First-principles data

| Crystal | Space group | Functional | Formation energy per atom [eV/atom] |
|---|---|---|---|
| Ag2 Be1 S4 Sn1 | I-42m | vdW-DF3-opt2 | -0.50 |